Simulation summary

1. AuSnAs [C2]: DFT-HSE06 calculated lowest direct bandgap 0.84 eV, calculated electronic band gap E_g with SOC included 0.15 eV, calculated minimum direct band gap with spin-orbit coupling 0.73 eV
2. La2Zn3Ga [Fmmm]: DFT-r2SCAN crystallographic density D_x 6.46 g/cm³
3. triclinic C14H32Gd2O28 [P-1]: r2SCAN+rVV10 formation energy -1.11 eV/atom
4. orthorhombic LaMg10Zn2 [Fmmm]: DFT-r2SCAN bulk modulus B_0 45 GPa
5. tetragonal ordered TiFeRhIn0.5Al0.5 [P-4m2]: DFT-r2SCAN principal EFG component V_zz at the Fe site -5.17 ×10²¹ V/m², Fe-site field-gradient asymmetry parameter 0.12, principal EFG component V_zz at the Rh site -1.53 ×10²¹ V/m², Rh-site field-gradient asymmetry parameter 0.64, principal EFG component V_zz at the In site 1.50 ×10²¹ V/m², In-site field-gradient asymmetry parameter 0.00
6. monoclinic C20H12MnN2O4 [C2/c]: r2SCAN+rVV10 volume per atom 10.2 Å3/atom
7. monoclinic KTlCdBr4 [P2_1/m]: r2SCAN+rVV10 average net Bader charge per K atom 0.85 e, average net Bader charge per Tl atom 0.72 e, average net Bader charge per Cd atom 0.98 e, average net Bader charge per Br atom -0.64 e
8. monoclinic CuAg2Au8 [C2/m]: DFT-r2SCAN calculated bandgap 0.00 eV
9. rhombohedral ZrNi3 [R-3m]: DFT-r2SCAN interband imaginary permittivity ε″ at 3 eV 21, interband imaginary permittivity ε″ at 5 eV 8.4
10. monoclinic PtAu2Ga2Sn2 [C2/m]: DFT-r2SCAN average net Bader charge per Pt atom -1.07 e, average net Bader charge per Au atom -0.72 e, average net Bader charge per Ga atom 0.48 e, average net Bader charge per Sn atom 0.78 e
11. ErNi4P2 [P42/mnm]: DFT-r2SCAN optical absorption per unit volume of a small spherical particle in water between 400 and 700 nm 21 μm²/μm³, optical absorption per unit volume of a small spherical particle in water between 700 and 1350 nm 6.3 μm²/μm³
12. Ba3PI2 [C2/m]: r2SCAN+rVV10 closest Ba–P contact distance 3.17 Å, closest Ba–I contact distance 3.44 Å
13. La2ScAs2 [P4/mbm]: r2SCAN+rVV10 formation energy -1.39 eV/atom
14. WNi2Rh3 [Cmmm]: DFT-r2SCAN saturation magnetic polarisation J_s 0.26 T, degree of spin polarisation at the Fermi energy -10 %
15. CsK2PdF5 [P4/mbm]: DFT-r2SCAN bandgap pressure coefficient α_P 20.4 meV/GPa, calculated hydrostatic deformation potential of the gap (dE_g/dlnV) -0.64 eV, calculated logarithmic volume derivative of the minimum direct bandgap -0.66 eV, bulk modulus (K) 31.5 GPa
16. monoclinic Ba2Ag2CuMgF14 [C2/c]: DFT-r2SCAN magnetic moment per atom 0.00 μ_B/atom